When substitutional Hf in body-centered cubic Au (sublattice concentration 1/32) is calculated with PBEsol, the density of states within about 0.4 eV of the Fermi energy is 0.281 states/eV per atom.
We ran PBE on a Li-for-Co substitution in CoNiGe$_2$ (Pmc2$_1$, #26) (Li doping level: 25%) and found that its density of states within about 0.4 eV of the Fermi energy is 0.356 states/eV per atom.
When Zr$_4$Pd$_2$O (Fd$\bar{3}$m, #227) is calculated with PBE (remark: doubtful), the density of states within about 0.4 eV of the Fermi energy is 0.978 states/eV per atom.
We ran r2SCAN on a neutral Ga-on-Nb antisite in Nb2GaC MAX phase (P63/mmc) (32-atom cell) and found that its density of states within about 0.4 eV of the Fermi energy is 0.381 states/eV per atom.
We ran optB88-vdW on 1T-TiSe$_2$ and found that its density of states within about 0.4 eV of the Fermi energy is 0.303 states/eV per atom.
When neutral interstitial N in cubic TiH$_2$ (48 atoms/cell) is calculated with PBEsol, the density of states within about 0.4 eV of the Fermi energy is 0.441 states/eV per atom.
When a neutral native Si interstitial in CoNi$_3$Si$_8$ (Pm$\bar{3}$m, #221) (24 atoms/cell) is calculated with PBE, the density of states within about 0.4 eV of the Fermi energy is 0.297 states/eV per atom.
We ran r2SCAN on a Zr-for-Ta substitution in Hf$_2$TaWC$_3$ (R3m, #160) (sublattice concentration 1/4) and found that its density of states within about 0.4 eV of the Fermi energy is 0.412 states/eV per atom.